Simulation summary

Ag2HfSiO5 [Fmmm] | r2SCAN meta-GGA | ρ 7.31 g/cm3 | energy above the lowest-energy combination of other phases 82 meV atom⁻¹ | cohesive energy Ec 5.71 eV per atom
CoAlB3O7(OH) [P-43m] | r2SCAN meta-GGA | ρ 4.13 g/cm3 | energy above the lowest-energy combination of other phases 16 meV atom⁻¹ | cohesive energy Ec 6.02 eV per atom
YCuO3 [R-3c] | r2SCAN+U | ρ 6.24 g/cm3 | energy above the lowest-energy combination of other phases 113 meV atom⁻¹
NiBe2 [P-3m1] | r2SCAN meta-GGA | ρ 5.00 g/cm3 | energy above the lowest-energy combination of other phases 42 meV atom⁻¹ | cohesive energy Ec 4.39 eV per atom | DOS at EF 0.28 per eV per atom
VAl4C4 [P21/m] | r2SCAN meta-GGA | ρ 3.48 g/cm3 | energy above the lowest-energy combination of other phases 152 meV atom⁻¹ | cohesive energy Ec 5.65 eV per atom | DOS at EF 0.15 per eV per atom
LaVAl2 [Cmcm] | r2SCAN meta-GGA | ρ 4.59 g/cm3 | energy above the lowest-energy combination of other phases 185 meV atom⁻¹ | cohesive energy Ec 4.20 eV per atom | DOS at EF 0.64 per eV per atom
In3MoO6 [P1] | r2SCAN+U | ρ 6.78 g/cm3 | energy above the lowest-energy combination of other phases 101 meV atom⁻¹
Mg3MoN4 [P-1] | r2SCAN meta-GGA | ρ 4.55 g/cm3 | cohesive energy Ec 4.65 eV per atom
AlHfBO5 [C2/c] | r2SCAN meta-GGA | ρ 6.91 g/cm3 | energy above the lowest-energy combination of other phases 95 meV atom⁻¹ | cohesive energy Ec 6.97 eV per atom
CuAl3O5 [C2/m] | r2SCAN meta-GGA | ρ 4.38 g/cm3 | energy above the lowest-energy combination of other phases 77 meV atom⁻¹ | cohesive energy Ec 5.99 eV per atom
Er2FeNiC2 [P42/mmc] | r2SCAN meta-GGA | ρ 8.79 g/cm3 | energy above the lowest-energy combination of other phases -10 meV atom⁻¹ | DOS at EF 0.20 per eV per atom
BiCuInSe4 [P21/m] | r2SCAN+rVV10 | ρ 6.23 g/cm3 | energy above the lowest-energy combination of other phases 95 meV atom⁻¹ | cohesive energy Ec 3.24 eV per atom | DOS at EF 0.49 per eV per atom